Computed values

HSEsol gives BaMgZn2 (Amm2) a volume of 27 Å³/atom.
DFT (PBEsol) predicts that Nb2AuC (R3m) (remark: without LO-TO splitting) has a highest optical phonon frequency at Γ of 667 1/cm.
DFT (r2SCAN) predicts that In3Ga2As2Bi3 (R3m) (remark: metallic, and in good metals electrons carry most of the heat; the lattice part leaves out scattering by electrons, so may be too high) has a lowest zone-center optical phonon frequency (negative if imaginary) of 22.31 1/cm, a κ_l,avg (300 K) of 4.910 W/m-K, a phonon thermal conductivity perpendicular to the c-axis at 300 K of 5.788 W/m-K and an isotropic average of the lattice thermal conductivity tensor at 300 K in the absence of isotopic disorder of 4.921 W/m-K.
DFT (r2SCAN) gives ScAlSi (No. 139) (keeping the ScAlGe lattice) a mean density of states in a window of roughly ±0.2 eV centred on E_F of 0.407 states/eV per atom, an intraband plasma frequency ω_p (isotropic average) of 4.255 eV, an in-plane Drude plasma frequency of 4.286 eV, a ħω_p,c of 4.193 eV, a direction-averaged ρλ of 15.30 10⁻¹⁶ Ω m² and a ρλ figure of merit for basal-plane transport of 15.60 10⁻¹⁶ Ω m².
HSE03 gives LaMn2Ge2N (No. 65) (-1% isotropic strain within the (001) plane) a calculated VBM–CBM gap of 0.0 eV.
rVV10 predicts that LuHBr (R-3m) has an incompressibility of 38 GPa.
BEEF-vdW predicts that TiNbMoCo (No. 216) (remark: without LO-TO splitting) has a highest optical phonon frequency at Γ of 247 1/cm.
PET-OMat-S (machine-learned potential) gives Sc4HfTiIn6 (No. 139) (+1.5% isotropic strain within the (001) plane) (remark: without LO-TO splitting) a highest optical phonon frequency at Γ of 229 1/cm.
SCAN+rVV10 predicts that InGa3Te3S (No. 156) (-1% isotropic strain within the (0001) plane) has a strain-induced change in total energy of 1.573 meV per atom and an average in-plane stress (σ_xx + σ_yy)/2 (tensile > 0) of -0.881 GPa.
DFT (r2SCAN) gives Mg2AgAlTe4 (I-42m) a lattice parameter a of 6.427 Å, a c lattice constant of 12.47 Å, a ρ_calc of 4.473 g/cm3 and an average nearest-neighbour interatomic distance of 2.694 Å.
MACE-MPA-0 (machine-learned potential) predicts that ordered InP0.4As0.6 (No. 119) has a Hill shear modulus of 23.62 GPa, a Young's modulus (Voigt–Reuss–Hill average) of 62.55 GPa, an elastic stiffness coefficient c11 of 97.33 GPa, an elastic stiffness coefficient c12 of 30.84 GPa, an elastic stiffness coefficient c13 of 49.72 GPa and an elastic stiffness coefficient c33 of 77.42 GPa.
hybrid DFT (HSE06) gives In3Al2N4As (R3m) a calculated VBM–CBM gap of 0.0 eV.
DFT (PBEsol) gives Al3GaN3P (Cm) an ω_max(Γ) of the simulation cell of 653.6 1/cm and an energy of mixing ΔE_mix (reference states: Ga4N3P and Al4N3P, both in space group Cm) of 4.351 meV per atom.
DFT (PBEsol) predicts that ordered AlAs0.8Sb0.2 (No. 82) (remark: doubtful) has an electron band mass of 0.31 m_0.
DFT (r2SCAN) predicts that SrAuSF (No. 129) has a ρ_calc of 7.451 g/cm3, an average nearest-neighbour interatomic distance of 2.604 Å, a lattice parameter a of 4.058 Å, a c lattice constant of 9.087 Å and an Au-site bond length averaged over the 4 nearest neighbours of 2.729 Å.
MACE-MPA-0 (machine-learned potential) predicts that MoW2N6 (No. 21) has an ω_max(Γ) of the simulation cell of 1035 1/cm and an energy of mixing ΔE_mix (reference states: WN2 and MoN2, both in space group P6422) of 4.789 meV per atom.
DFT (PBEsol) predicts that Li5HF4 (No. 166) has a volume of 8 Å³/atom.
revTPSS predicts that VMoN (No. 157) has a mean density of states in a window of roughly ±0.2 eV centred on E_F of 0.774 states/eV per atom.
DFT (PBEsol) gives La4Se5S (Pm) a calculated E_g^dir of 0.724 eV.
DFT (r2SCAN) gives CsTaOBr4 (C2) an orientationally averaged electronic relative permittivity ε_r,∞ of 3.600 and an orientationally averaged refractive index in the long-wavelength limit of 1.897.
vdW-DF3-opt2 gives CrB-type niobium monoboride a ΔH_f of -0.8 eV atom⁻¹.
DFT (r2SCAN) gives CsKMgSe2 (I-4m2) (remark: doubtful) an orientationally averaged effective hole mass (harmonic average) of 2.091 m_0.
DFT (PBEsol) gives La4CS2 (No. 65) a ΔH_f of -1.3 eV atom⁻¹.
MACE-MPA-0 (machine-learned potential) gives BeZnPbSiAs4 (No. 82) an incompressibility of 64 GPa.
PET-OMAD-S (machine-learned potential) predicts that Ca4NBiTe (No. 63) has an incompressibility of 45 GPa.
BEEF-vdW predicts that ZnSi (No. 166) has a mean density of states in a window of roughly ±0.2 eV centred on E_F of 0.389 states/eV per atom, an intraband plasma frequency ω_p (isotropic average) of 11.24 eV, an in-plane Drude plasma frequency of 11.78 eV, a ħω_p,c of 10.08 eV, a direction-averaged ρλ of 5.563 10⁻¹⁶ Ω m² and a ρλ figure of merit for basal-plane transport of 5.115 10⁻¹⁶ Ω m².
DFT (r2SCAN) predicts that Sr2CuAgP2 (No. 187) has a calculated VBM–CBM gap of 0.2 eV.
PET-OMAD-S (machine-learned potential) predicts that La3Bi2Te (Immm) has a ΔH_f of -1.1 eV atom⁻¹.
DFT (PBEsol) gives GdCuMnGe2 (I-4m2) a ρ_calc of 8.309 g/cm3, an average nearest-neighbour interatomic distance of 2.559 Å, a lattice parameter a of 4.007 Å, a c lattice constant of 10.48 Å and a Gd-site bond length averaged over the 16 nearest neighbours of 3.198 Å.
PET-OMAD-S+D3(BJ) (machine-learned potential) gives Tl2Ga3P3S3 (No. 6) (remark: without LO-TO splitting) a highest optical phonon frequency at Γ of 393 1/cm.
vdW-DF3-opt1 gives Hf2TiTe6 (No. 164) a volume of 28 Å³/atom.
DFT (r2SCAN) gives rock salt magnesium selenide (No. 225) (-2.25% uniaxial strain parallel to [111]) a κ_l,avg (300 K) of 11.47 W/m-K, a phonon thermal conductivity perpendicular to the c-axis at 300 K of 11.12 W/m-K, a lattice contribution to the c-axis thermal conductivity at 300 K of 12.17 W/m-K and an isotropic average of the lattice thermal conductivity tensor at 300 K in the absence of isotopic disorder of 11.87 W/m-K.